DFT results

In experiments on AlAs (sphalerite, F-43m), the electronic permittivity is 8.16 (extrapolated to high frequency). Calculations on wurtzite aluminium arsenide (P6$_3$mc) with DFT-PBEsol yield a mean electronic relative permittivity of 9.537.